DFT results

With LAK on r2SCAN geometries, we obtain for an O atom (bonded to 4 In; 3.95 Å from the defect) at an O vacancy (charge +2; the missing O was bonded to 2 In and 2 Zn; nearest metals Zn at 2.1 Å, Zn at 2.2 Å, In at 2.3 Å, In at 2.8 Å and In at 3.3 Å) in amorphous indium-zinc oxide (1:1 In:Zn) (remark: such values missed their lab check; a learned potential made the glass) a C_Q (e²qQ/h) of ¹⁷O of 2.35 MHz.